Calculated properties

compound; space group; method; result
CsGaPo2; I4/mcm; HSE06; calculated band gap 1.4 eV
orthorhombic Hf₂As; Pnnm; r2SCAN; formation energy -0.9 eV/atom
orthorhombic SnGeSe₂; Pmc2₁; vdW-DF3-opt2; formation energy -0.3 eV/atom
monoclinic LiBi₃O₈; P2₁/c; r2SCAN; magnetic moment 0.0 μB/atom